Simulation summary

GFN1-xTB (tight binding) predicts that BN (space group P-6m2, hexagonal) (+3% uniaxial strain along [11-20]) has a lowest optical phonon at the zone centre (negative if imaginary) of 10.26 cm⁻¹.